{"compound": "diamond cubic lead", "method": "LAK", "remark": "without LO-TO splitting", "top optical phonon [cm⁻¹]": 97}
{"compound": "LiGaO2", "space_group": "P4/mmm", "method": "PBEsol+D3(BJ)", "remark": "without LO-TO splitting", "top optical phonon [cm⁻¹]": 699}
{"compound": "InGaSSe", "space_group": "P-6m2", "system": "ε_[1-100] = -3%, uniaxial", "method": "PET-OMat-S+D3(BJ) (machine-learned potential)", "remark": "without LO-TO splitting", "top optical phonon [cm⁻¹]": 323}
{"compound": "In2AlSbAs2", "space_group": "I-4m2", "method": "DFT (PBE)", "remark": "without LO-TO splitting", "top optical phonon [cm⁻¹]": 315}